- Rb2AgAsS4 [P-1, #2], (0 0 1)-oriented surface, Ag termination above 2 S: r²SCAN+rVV10 surface energy per unit area 0.39 J m⁻²
- Na2MnGeO4 [Pc, #7], (0 1 0)-oriented surface, NaMnO termination above O, O and Ge: r²SCAN+U surface energy per unit area 0.72 J m⁻²
- C4H4BrCsN2O3 [P21/c, #14], (1 0 0)-oriented surface, Br termination above CsO: r²SCAN+rVV10 surface energy per unit area 0.20 J m⁻²
- La-Zn compound LaZn4 [Cmcm, #63], (1 1 0)-oriented surface, Zn termination above La: DFT (r2SCAN) surface energy per unit area 1.05 J m⁻²
- PbFCl-type NdSeF, (1 0 1)-oriented surface, Nd termination above F: DFT (r2SCAN) surface energy per unit area 1.01 J m⁻²
- ZnTa2O6 [Pbcn], (001) surface, ending in 2 O over O: DFT (r2SCAN) surface energy per unit area 1.29 J m⁻²
- LaOs4B4 [P42/n], (100) surface, ending in half a plane of La over Os: DFT (r2SCAN) surface energy per unit area 2.40 J m⁻²
- Ag3BiSe4 [C2/m], (110) surface, ending in half a plane of Ag over 2 Se: DFT (r2SCAN) surface energy per unit area 0.38 J m⁻²
- Na6ZnSn2 [C2/m], (31-1) surface, ending in Sn over Na: DFT (r2SCAN) surface energy per unit area 0.44 J m⁻²
- strontium manganese molybdenum oxide Sr2MnMoO6 [I4/m, #87], (0 0 1)-oriented surface, a half-occupied layer of Sr termination above O: r²SCAN+U surface energy per unit area 1.11 J m⁻²
- Nd-Ni-In compound Nd2Ni2In [P4/mbm, #127], (1 0 0)-oriented surface, a half-occupied layer of In termination above Ni: DFT (r2SCAN) surface energy per unit area 1.30 J m⁻²
- nickel oxide Ni5O6 [C2/m, #12], (1 3 1)-oriented surface, O termination above Ni5O4: DFT (r2SCAN) surface energy per unit area 1.07 J m⁻²
- GeNb3S6 [P63/mcm, #193], (0001)-oriented surface, a half-occupied layer of Ge termination above 3 S: DFT (r2SCAN) surface energy per unit area 0.11 J m⁻²
- Cu3Au-type Pt3Sn, (1 0 0)-oriented surface, a half-occupied layer of PtSn termination above 2 Pt: DFT (r2SCAN) surface energy per unit area 1.70 J m⁻²
- hafnium phosphide Hf3P2 [Pnma, #62], (0 1 3)-oriented surface, P termination above P and 2 Hf: DFT (r2SCAN) surface energy per unit area 1.65 J m⁻²
- barium holmium oxide Ba3Ho4O9 [R32, #155], (10-11)-oriented surface, O termination above O and Ba: DFT (r2SCAN) surface energy per unit area 1.34 J m⁻²
- tetragonal NaAlH4, (1 0 1)-oriented surface, Na termination above H: DFT (r2SCAN) surface energy per unit area 0.24 J m⁻²
- Tb5Si3B [P63/mcm, #193], (10-10)-oriented surface, Si termination above Tb: DFT (r2SCAN) surface energy per unit area 1.27 J m⁻²
- Ca-Rh-In compound CaRh2In2 [P4/mbm, #127], (1 1 0)-oriented surface, a half-occupied layer of Ca termination above RhIn: DFT (r2SCAN) surface energy per unit area 1.25 J m⁻²
- SrP7 [P21/c], (10-2) surface, ending in Sr over P: DFT (r2SCAN) surface energy per unit area 0.36 J m⁻²
- ZnNi2O3(O2) [C2/m], (20-1) surface, ending in O over Ni: DFT (r2SCAN) surface energy per unit area 0.48 J m⁻²
- Y-Ru-In compound Y6Ru2In [Immm, #71], (0 1 1)-oriented surface, a half-occupied layer of In termination above Y: DFT (r2SCAN) surface energy per unit area 1.20 J m⁻²
- KDy(C2O4)(SO4)·H2O [P21/c], (001) surface, ending in O over 2 H (out of DyH2), O, S, 2 O, O, Dy (out of DyH2) and O: r²SCAN+rVV10 surface energy per unit area 0.76 J m⁻²
- cesium copper fluoride Cs2CuF6 [I4/mmm, #139], (1 0 0)-oriented surface, 2 F termination above Cs2CuF2: DFT (r2SCAN) surface energy per unit area 0.20 J m⁻²